DFT results

When Ir4Ni (R-3m, no. 166) is calculated with HSE06, the calculated electronic band gap is 0.00 eV. When neutral H in an interstitial position in Ga3V5 (I-4m2, no. 119) (32-atom simulation cell, V-rich chemical potentials) is calculated with PET-OMAD-S (machine-learned potential) (remark: doubtful: the cell's symmetry or starting geometry may have kept it from a lower structure), the E_f is 0.00 eV. When F18Ge2SnSr3 (Immm, no. 71) is calculated with mBEEF (remark: doubtful: it includes the strain energy of another functional's geometry), the ΔH_mix relative to SrSnF6 (Fm-3m) and SrGeF6 (Fm-3m) is 4.292 meV per atom. When a sheet of TiP2O6F2 (P-3m1) (2 layers) is calculated with r2SCAN+D3(BJ), the E_vac − E_CBM is 5.36 eV. When Cd substituting for Au (8-fold site) in Y3MnAu5 (R-3) (1 in 20) is calculated with r2SCAN, the DOS within ~0.4 eV of EF is 0.560 states/eV per atom, the spin polarization near the Fermi level is -3.90 %, the net spin magnetisation per cell is 16.58 μB and the max. atomic spin moment ms is 4.313 μB. We ran r2SCAN on a neutral As monovacancy in AsCsP2Zn4 (P4/mmm, no. 123) (supercell size: 32 atoms) (remark: doubtful) and found that its net spin magnetisation per cell is 1 μB. We ran r2SCAN+rVV10+SOC on Fe on the Pt site (site 2 of 4) in PtSeTe (P3m1, no. 156) (25% Fe doping) and found that its DOS within ~0.4 eV of EF is 0.448 states/eV per atom, its net spin magnetisation per cell is 3.873 μB, its max. atomic spin moment ms is 3.404 μB and its maximum absolute local orbital moment is 0.075 μB. When P on the S site (site 6 of 7) in GeS7Sb4 (P2_1/m, no. 11) (substituted fraction x = 1/28) is calculated with rVV10, the substitution energy E_sub is 1.84 eV. We ran PBEsol on N on the O site (site 4 of 4) in ordered Mg0.25Zn0.75O (Pm, no. 6) (6.25% N doping) and found that its lattice constant a is 5.179 Å, its lattice constant b is 3.263 Å, its unit-cell parameter c is 5.618 Å, its average distance from the dopant site to its 4 nearest neighbors is 1.962 Å and its relative variation of the volume per atom is 0.099 %. We ran PBEsol on Au on the Ti site in RhTi2 (I4/mmm, no. 139) (substituted fraction x = 1/18) and found that its substitution energy E_sub is 0.90 eV. When the (010) surface plane of GaIn2P2Sb (Imm2, no. 44) (film thickness 12.5 Å) is calculated with HSE06, the E_surf is 0.68 J/m^2. We ran r2SCAN on BaCuSn (C2/m, no. 12) and found that its V/N is 29.9 Å^3/atom. We ran PBEsol on AuNRhSr2 (P4/mmm, no. 123) and found that its V/N is 21.2 Å^3/atom. We ran r2SCAN+SOC on Bi2Pt3Se2 (I2_13, no. 199) and found that its DOS within ~0.4 eV of EF is 0.290 states/eV per atom. When Na on the Fe site in L21 Co2FeGa (substituted fraction x = 1/8) is calculated with r2SCAN (remark: doubtful: the average over energy may be far from the value at the Fermi level itself, and can even change the other way), the DOS within ~0.4 eV of EF is 0.653 states/eV per atom and the spin polarization near the Fermi level is -39.86 %. When a neutral Zr monovacancy in V3WZr2 (R-3m, no. 166) (supercell size: 24 atoms) is calculated with r2SCAN, the mean outward relaxation of the nearest neighbours around the defect is 0.063 Å and the maximum displacement of a host atom from its unrelaxed position is 0.126 Å. We ran EAM (force field) on AgCuPt3Ti (Pm, no. 6) (remark: doubtful: it relaxed to a cell whose proportions differ from the given one's by over 8%) and found that its V/N is 14.8 Å^3/atom. When a free-standing 2D crystal of BrHHfSe (R3m, no. 160) (1L nanosheet) is calculated with BEEF-vdW (remark: doubtful: it includes the strain energy of another functional's geometry), the formation enthalpy is -1.07 eV/atom. We ran r2SCAN+rVV10 on N on the O site in A-site-ordered perovskite Cr4Cu3LaO12 (substituted fraction x = 1/24) (remark: doubtful: it includes the strain energy of another functional's geometry) and found that its substitution energy E_sub is 3.52 eV. We ran LDA on a neutral Se-on-Ga antisite in GaIn2SeTe2 (I4mm, no. 107) (supercell size: 30 atoms) and found that its DOS within ~0.4 eV of EF is 0.411 states/eV per atom. We ran r2SCAN+rVV10 on Ca on the Mg site in Mg2MnO3 (C2/m, no. 12) (substituted fraction x = 1/8) and found that its net spin magnetisation per cell is 0.000 μB and its max. atomic spin moment ms is 4.367 μB. When a neutral Li monovacancy in FrLiO4W (I-4, no. 82) (supercell size: 28 atoms) is calculated with HSE06, the calculated largest spacing between adjacent energy levels near the Fermi level is 5.685 eV, the calculated energy gap between occupied and unoccupied states is 0.000 eV, the net spin magnetisation per cell is 1 μB and the max. atomic spin moment ms is 0.110 μB. When BaCoO6PbU (F-43m, no. 216) is calculated with PBEsol+SOC, the net magnetization is 0.30 μ_B/atom. When the (100) surface plane of Fe3Al (triiron aluminide) (I4/mmm, no. 139) (film thickness 4.0 Å) is calculated with HISS, the max. atomic spin moment ms is 3.107 μB.